With r2SCAN+D3(BJ), we obtain for silver bismuth gallium selenide (Ag2BiGaSe4) (I-4) a mean electronic relative permittivity of 8.415 and a long-wavelength refractive index (mean over directions) of 2.901.

With PBEsol, we obtain for Mg2PbSiP4 (I-4) (remark: doubtful) a mean electronic relative permittivity of 11.03 and a long-wavelength refractive index (mean over directions) of 3.321.